DFT results

Cu2PbS2Se (space group Imm2) / PET-MAD-S 1.6 (machine-learned potential) / formation energy from the elements -0.3 eV atom⁻¹
ZrNiCuAl (space group F-43m) / DFT (LDA) / formation energy from the elements -0.5 eV atom⁻¹
Be2Zn4Se2TeS3 (space group Cm) / DFT (PBEsol) / formation energy from the elements -0.7 eV atom⁻¹
PtIr2CuAl4 (space group P4mm) / hybrid DFT (HSE06) (remark: doubtful: it includes the strain energy of another functional's geometry) / formation energy from the elements -0.9 eV atom⁻¹